Simulation summary

Formula, Symmetry, Case, Theory, Remark, Result
vapor-phase ligand metathesis of ReF6 with Al(C2H5)3 giving Re(C2H5)F5 and Al(C2H5)2F, -, -, PW6B95-D3(BJ)//ωB97X-D3(BJ), not checked against measurements; strong spin-orbit coupling is left out, reaction enthalpy ΔHr (298 K) -134.8 kJ/mol
amorphous phase of In-Ga-Zn-O with 2:1:3 cation stoichiometry, -, "O atom (bonded to 1 In, 2 Ga and 1 Zn; 3.09 Å from the defect) at interstitial H (charge -1; as a hydroxyl; nearest metals Ga at 2.3 Å, In at 2.7 Å, Zn at 2.7 Å, In at 2.9 Å and In at 3.0 Å)", HSE06 on r2SCAN geometries, "such values missed their lab check; a learned potential made the glass; the structure isn't a minimum in HSE06; it may ionize in a larger cell; metals trap two of the electrons, and in HSE06 such forms are almost never as stable as charge +1; the sign means little, as η is near 1", ¹⁷O C_Q -2.55 MHz
amorphous phase of In-Ga-Zn-O with 2:3:1 cation stoichiometry, -, "In atom (bonded to 5 O at 2.07 to 2.24 Å), undefected host, quenched structure no. 4", LAK on r2SCAN geometries, "such values missed their lab check, which had only other elements; a learned potential made the glass", ¹¹⁵In quadrupolar coupling constant C_Q 322 MHz
HfZrO4, Pc, "W on Hf's site next to interstitial H, polar orthorhombic phase, Hf and Zr in alternate (001) planes, charge 0, C1 symmetry, local vibrational mode: the 2nd highest of 3", r2SCAN meta-GGA, -, harmonic frequency shift on replacing the defect's hydrogen with deuterium -345.4 cm^-1; ratio of harmonic wavenumbers before and after replacing the H atom in the defect with deuterium 1.370
reaction Pt(CH2CHCH2)2* → Pt(CH2CHCH2)(CH2CHCH)* + H* on Si-terminated PtSi(011) (axes b < a < c) precovered with 3.8 N(CH3)2 per nm², -, cell cross-section 1.58 nm^2, rev-vdW-DF2, -, C-H bond length in the transition state (breaking bond) 1.66 Å; modulus of the imaginary harmonic frequency of the transition structure on a rigid slab 450 cm^-1; Bader charge on the adsorbate in the transition state (net) -1.42 e; zero-point vibrational energy correction to the forward reaction barrier -0.19 eV
amorphous phase of In-Ga-Zn-O with 1:4:1 cation stoichiometry, -, "O atom (of a hydroxyl; neighbours Ga at 1.85 Å (which has 4 O), Ga at 1.87 Å (5 O); H at 1.062 Å; 1.06 Å from the defect) at interstitial H (charge -1; as a hydroxyl; nearest metals Ga at 2.3 Å, Ga at 2.5 Å, Ga at 2.5 Å, Ga at 2.9 Å and In at 3.3 Å)", r2SCAN ΔSCF, "a learned potential made the glass; metals trap two of the electrons, and in HSE06 such forms are almost never as stable as charge +1; includes a lasting rearrangement of the glass; without the cell's charged background, about 0.2 eV higher per unit of positive charge", O 1s XPS binding energy shift vs. the mean over O atoms in the defect-free film 1.08 eV
the reaction Mo(CH2CHCH2)Cp(CO)2* → Mo(cyclo[CCHCHCHCH])(CH2CHCH2)(CO)2* + H* on Mo(321) precovered with 1.8 (Cp) per nm², -, 1.67 nm² cell, harmonic transition-state theory on optB88-vdW//rev-vdW-DF2, "the same calculation in rev-vdW-DF2 missed its lab check on clean surfaces' barriers; an adsorbate's ring lies on the surface, and has nearly left its metal; it may split as it lands; may be too fast, as any rise to the separated fragments isn't counted", base-10 logarithm of the forward reaction rate constant in s⁻¹ at 200 °C 3.4; base-10 logarithm of the forward reaction rate constant in s⁻¹ at 300 °C 5.1; base-10 logarithm of the forward reaction rate constant in s⁻¹ at 400 °C 6.3
"indium gallium oxide (amorphous, 3 In per 1 Ga)", -, "O atom (bonded to 2 In and 1 Ga; 2.96 Å from the defect) at interstitial H (charge -1; as H on metal; nearest metals Ga at 1.7 Å, In at 2.3 Å, Ga at 2.9 Å, Ga at 3.2 Å and In at 3.3 Å)", r2SCAN meta-GGA, "not checked against measurements; a learned potential made the glass; usually not the lowest form at this charge; without the cell's charged background, about 0.2 eV higher per unit of positive charge; with the core hole its sign may differ", "ΔEB(O 1s, initial state) with respect to the pristine-film O average -0.15 eV; defect-induced initial-state shift in the O 1s binding energy of the same atom -0.05 eV"
wurtzite gallium nitride, "P6_3mc, #186", "interstitial Rh atom, charge -1, atom: Ga with 4 N at 1.93 to 2.01 Å and 1 Rh at 2.49 Å, 2.5 Å from the defect", PBEsol ΔSCF on r2SCAN geometries, "such values missed their lab check, which had only other elements", Ga 2p core-level shift (CLS) referenced to the ideal bulk crystal -0.82 eV
iridium monosilicide (IrSi), "Pnma, #62", "vacancy-assisted Sb migration, Si-substitutional, in a pair with V_Si, axes chosen so that c > a > b", r2SCAN meta-GGA, not checked against measurements, solute–vacancy binding energy (positive = attractive) 0.47 eV
"bare CoSi2(111), ending in a Si-Co-Si trilayer", -, "ordered monolayer of the phosphonic acid C18H39O3P (R-PO(OH)2 → RPO3H* + ½ H2, R = octadecyl), 4.1 molecules per nm², 2 per cell", r2SCAN+rVV10 on rev-vdW-DF2 geometries, not checked against measurements, substrate work function before coating 5.34 eV
polar orthorhombic (Pca21) HfO2 with Y on 6.25% of the cation sites and Nb on 6.25% of the cation sites, -, "in-plane cell vectors of the polar phase's (001) plane scaled by 0% biaxial strain, own orientation of lowest energy, one special quasi-random Hf28Y2Nb2O64 cell", DFT (PBEsol), not checked against measurements, smallest of the three pseudocubic lattice parameters 5.029 Å; bpc (apc ≤ bpc ≤ cpc) 5.054 Å; longest pseudocubic lattice constant 5.236 Å
silicon vacancy (V_Si) in the vicinity of the Si(001)-Si2N2O interface, -, "Si side of interface 1, depth 2.3 Å, site with 4 Si neighbors, EF = E_VBM of Si, Si reference", r2SCAN meta-GGA, one site in one model; a nearby site is lower; a lower state of another sort isn't counted; not checked against measurements, E_form(q = -1) 4.22 eV
"indium gallium oxide (amorphous, 1 In per 2 Ga)", -, "O atom (bonded to 1 In and 2 Ga at 1.83 to 2.16 Å), undefected host, quenched structure no. 3", LAK on r2SCAN geometries, "such values missed their lab check; a learned potential made the glass; the sign means little, as η is near 1", ¹⁷O C_Q 4.17 MHz
surface reaction H2O* → OH* + H* over Ir(111) at a Me-amd coverage of 2.5 per nm², -, "1.61 nm² cell, Me-amd: N,N'-dimethylacetamidinate", rev-vdW-DF2, -, O-H bond length in the transition state (breaking bond) 1.41 Å; modulus of the imaginary harmonic frequency of the transition structure on a rigid slab 1081 cm^-1; Bader charge on the adsorbate in the transition state (net) -0.25 e; zero-point vibrational energy correction to the forward reaction barrier -0.14 eV
amorphous In-Ga-Zn oxide (In:Ga:Zn = 5:1:3), -, "O atom (neighbours Ga at 1.82 Å (which has 4 O), In at 2.07 Å (5 O), In at 2.19 Å (6 O)), defect-free, quenched sample 5, 1 eV broadening, energy scale calibrated to ZnO's measured peak", r2SCAN with a full core hole, such values missed their lab check; a learned potential made the glass, O K-edge absorption onset at a cross section of 0.25 Mb 531.99 eV; O K-edge XAS centroid (528–548 eV) 538.84 eV; O K-edge NEXAFS peak position (1st of 4) 533.9 eV; position of the 2nd of 4 oxygen K-edge absorption peaks 536.9 eV; O K-edge absorption peak energy (3rd of 4 peaks) 539.8 eV; energy position of peak 4 of 4 in the O K-edge X-ray absorption near-edge structure 543.4 eV
"OH-bearing amorphous InGaZnO4 in reconstructed form, with OH exchanged for Cl at 5.2 per nm²", -, "recoil ejection of GaCl from the surface, kick along the outward normal to the group GaCl as a whole with ligands that it shared with its neighbours, which has 3 Ga-O and 1 Cl-In bonds to the surface and whose Ga lies 3.27 Å below the highest atom, 1.16 nm² cell at 0 K", PBEsol on r2SCAN geometries, not checked against measurements; a learned potential made the glass, "E_removal (neutral GaCl to infinite separation, unrelaxed) 8.43 eV"
t-ZrO2:Pr (P42/nmc) with 12.5% Pr on the cation sublattice and 3.12% charge-compensating V_O on the O sublattice, -, "zero external stress, random alloy modelled by one Zr28Pr4O62 SQS", r2SCAN+rVV10, this method missed its lab check; the polar phase is strongly distorted, E − E_Pca2_1 -29.3 meV per formula unit
"La interstitial in hydrogenated amorphous silicon carbonitride (a-SiCN:H, 21 at.% H)", -, "q = 0, average of the lowest-energy sites of the cells", r2SCAN meta-GGA, not checked against measurements; the glass is a bond-switching model; the guest binds to a flaw of the glass in some cells; the glass settled further in some cells, solution energy with respect to elemental bulk La -3.34 eV; solution energy relative to a free La atom -7.27 eV
m-hafnium oxide, -, "La-on-Hf substitution complexed with an Al-on-Hf substitution, charge -2, atom: O with 1 Al at 1.83 Å, 1 Hf at 2.06 Å and 1 La at 2.30 Å, 1.8 Å from the defect", r2SCAN meta-GGA, -, QTAIM atomic charge of O in the ground state -1.43 e; O Bader charge variation ΔQ with respect to the perfect lattice -0.14 e
"NH3-assisted SiH(OH)2-NHSiH3 + H2O reaction (aqueous Si–N cleavage, silicon nitride cluster model)", -, "1 M etchant, 3 more waters treated explicitly, associative channel", ωB97M-V/C-PCM//B3LYP-D4, this method missed its lab check, "G_rel of the reactant complex (RC) at 25 °C, with the infinitely separated reactants set to zero 28.0 kJ/mol; first transition-state free energy with respect to infinitely separated reactants (silicon–oxygen bond formation and hydrogen transfer, 25 °C) 56.9 kJ/mol; G_rel of the 1st intermediate (adduct, T = 25 °C, referenced to separated reactants) 46.8 kJ/mol; relative Gibbs energy of TS2 (hydrogen transfer, 25 °C, separated reactants as zero) 60.7 kJ/mol; relative free energy at 25 °C of the adduct formed as the second intermediate, with the sum of the isolated reactants set to zero 31.8 kJ/mol; relative free energy of the product complex (PC) at 25 °C, with the sum of the isolated reactants set to zero -4.4 kJ/mol"
interstitial O near the interface of Al2O3 on cation-terminated In0.5Ga0.5As(001), -, "0.7 Å into the In0.5Ga0.5As from interface 2, the lower cation-terminated (001) face of In0.5Ga0.5As against Al2O3, bonded to 1 Al + 1 Ga + 1 In at charge 0, bonded to 1 Al + 1 Ga at charge -2", HISS, one site in one model; one charge is only metastable; the defect moves or rebonds away from this site; the same calculation in HSE06 missed its lab check, "E(0/-1) − EV, with EV of In0.5Ga0.5As 1.50 eV"
zinc blende ZnS, -, "interstitial Mn atom, lowest-energy state along the hop path", DFT (PBEsol), not checked against measurements, isotropic elastic dipole in charge state +2 with the Fermi level at the VBM (positive for lattice expansion) 10.8 eV
amorphous phase of In-Ga-Zn-O with 3:2:1 cation stoichiometry, -, "O atom (neighbours In at 2.06 Å (which has 5 O), In at 2.07 Å (6 O), In at 2.14 Å (6 O)), defect-free quenched configuration #5, spectral broadening 1 eV, measured ZnO peak used as the energy calibration standard", LAK with a full core hole on r2SCAN geometries, not checked against measurements; a learned potential made the glass, X-ray absorption cross-section σ at O K-edge peak 1 of 3 1.05 Mb; O K-edge XAS peak cross-section (peak 2 of 3) 0.76 Mb; oxygen K-edge X-ray absorption cross section at peak 3 of 3 0.55 Mb